{"compound": "Sc2 Se1 Te1", "space_group": "P4/mmm, No. 123", "method": "LDA", "density of electronic states g(E) within roughly 0.2 eV on either side of the Fermi level [states/eV per atom]": 0.640, "avg. Fermi velocity vF [10⁵ m/s]": 5.835, "modulus of rigidity (Hill average) [GPa]": 38.49, "modulus of elasticity (Hill average) [GPa]": 100.4, "C11 [GPa]": 136.9, "C12 [GPa]": 97.71}
{"compound": "C7 Ge8 Si1", "space_group": "P3m1, No. 156", "system": "biaxial ε∥ = -0.8%, (0001) plane", "method": "r2SCAN+rVV10", "atomic volume [Å³/atom]": 13.4}
{"compound": "YGeTaO6", "space_group": "P312", "method": "PBEsol", "static k value": 21.4}
{"compound": "NbFe2Si", "space_group": "Fm-3m", "method": "vdW-DF2", "magnetic moment [μB per atom]": 0.25}
{"compound": "Hg4 Pb2 S1 Se5", "space_group": "P3m1, No. 156", "method": "r2SCAN", "atomic volume [Å³/atom]": 31.9}
{"compound": "chalcopyrite ZnSnP2", "space_group": "I-42d", "system": "+2% biaxial strain in the (001) plane", "method": "PET-MAD-S 1.6 (machine-learned potential)", "atomic volume [Å³/atom]": 23.1}
{"compound": "C4H10Cl2N6O4Zn", "space_group": "P21/c", "system": "at 2 GPa", "method": "r2SCAN", "remark": "without LO-TO splitting", "highest phonon wavenumber at q = 0 (without LO–TO splitting) [cm^-1]": 3558}
{"compound": "LiAgAl2Sn2Se8", "space_group": "Imm2", "method": "PBEsol", "atomic volume [Å³/atom]": 23.3}
{"compound": "Pt1 Se6 Sn1 Zr1", "space_group": "P312, No. 149", "method": "rev-vdW-DF2", "harmonic mean of the directional hole effective masses [m_0]": 0.364}
{"compound": "PdIn", "space_group": "Pm-3m", "system": "+1.2% biaxial strain in the (110) plane", "method": "r2SCAN", "density of electronic states g(E) within roughly 0.2 eV on either side of the Fermi level [states/eV per atom]": 0.320, "avg. Fermi velocity vF [10⁵ m/s]": 10.91, "E_strain [meV per atom]": 2.117, "half-trace of the in-plane stress tensor (compression negative) [GPa]": 1.986}
{"compound": "Al1 Ca1 F6 In1", "space_group": "P312, No. 149", "method": "PBEsol", "calculated VBM–CBM gap [eV]": 4.08}
{"compound": "Hf1 O8 Ti1 Zr2", "space_group": "C222, No. 21", "method": "evGW@r2SCAN", "calculated VBM–CBM gap [eV]": 5.90}